Calculated properties

Compound	Space group	Theory	Calculated widest gap near the Fermi level [eV]	Calculated gap between filled and empty levels [eV]
KO2Rh	R-3m, rhombohedral	r2SCAN	1.753	1.753